DFT results

With HSE06 hybrid DFT, we obtain for the (Ti_Si–H_i) defect complex in 4H-SiC (on the quasi-cubic site of Si, net spin 1 μB at charge 0 and 0 μB at charge -1, in a metastable form at charge 0) (remark: one charge is never the lowest (negative U); such values missed their lab check) a Franck–Condon energy E_FC in final charge state 0, from the ground-state geometry of initial charge state -1 of 0.37 eV, a Huang–Rhys factor for lattice relaxation after the charge-state change -1 → 0, evaluated in charge state 0 of 7.1, a 1D effective phonon energy ħΩ, charge 0, 0/-1 CCD of 45 meV, a Franck–Condon energy E_FC in final charge state -1, from the ground-state geometry of initial charge state 0 of 0.50 eV, a Huang–Rhys factor for lattice relaxation after the charge-state change 0 → -1, evaluated in charge state -1 of 8.6 and a 1D effective phonon energy ħΩ, charge -1, 0/-1 CCD of 52 meV.
Calculations on surface-bound Al(N(CH3)2)Cl2 on RuAl (110), Al/Ru-terminated with r2SCAN+rVV10//rev-vdW-DF2 (remark: the same calculation in rev-vdW-DF2 missed its lab check; the slab's lower magnetic state isn't used) yield an adsorption energy, with more negative values meaning stronger binding of -3.00 eV and a ΔE_f (vs. Al(s), CH4(g), NH3(g), HCl(g), H2(g)) of -3.37 eV.